{"formula": "rutile tin(IV) oxide", "sg": "P4₂/mnm, #136", "case": "-1.2% biaxial strain in the (100) plane", "xc": "r2SCAN meta-GGA", "elastic strain energy [meV atom⁻¹]": 3.153, "avg. in-plane stress (+ = tension) [GPa]": -3.468}
{"formula": "ZnInAlS4", "sg": "I-4", "case": "+3% biaxial strain in the (100) plane", "xc": "DFT (PBEsol)", "elastic strain energy [meV atom⁻¹]": 6.932, "avg. in-plane stress (+ = tension) [GPa]": 1.609}
{"formula": "ordered Cd₀.₅Zn₀.₅Se", "sg": "P-4m2, #115", "case": "-2% biaxial strain in the (001) plane", "xc": "DFT (PBEsol)", "elastic strain energy [meV atom⁻¹]": 4.127, "avg. in-plane stress (+ = tension) [GPa]": -1.230}
{"formula": "δ-Al3Ni2", "sg": "P-3m1", "case": "-3% uniaxial strain along [11-20], other dimensions held", "xc": "MEAM (force field)", "elastic strain energy [meV atom⁻¹]": 8.365, "uniaxial stress (tension positive) [GPa]": -6.591}
{"formula": "weberite-type La3TaO7", "sg": "Cmcm", "case": "-1% uniaxial strain along [100]", "xc": "PET-OMat-S (machine-learned potential)", "elastic strain energy [meV atom⁻¹]": 0.791, "uniaxial stress (tension positive) [GPa]": -1.655}
{"formula": "tetragonal SiS2", "sg": "I-42d", "case": "-3% uniaxial strain along [001]", "xc": "PET-MAD-S 1.6 (machine-learned potential)", "elastic strain energy [meV atom⁻¹]": 1.617, "uniaxial stress (tension positive) [GPa]": -0.747}
{"formula": "BeMgCd₂Te₄", "sg": "P-42m, #111", "case": "+1.6% biaxial strain in the (001) plane", "xc": "r2SCAN meta-GGA", "elastic strain energy [meV atom⁻¹]": 2.492, "avg. in-plane stress (+ = tension) [GPa]": 0.783}
{"formula": "RuAsTe", "sg": "P2₁/c, #14", "case": "+1.8% shear strain between [100] and [010]", "xc": "MACE-MPA-0 (machine-learned potential)", "elastic strain energy [meV atom⁻¹]": 2.203, "shearing stress (τ) [GPa]": 1.927}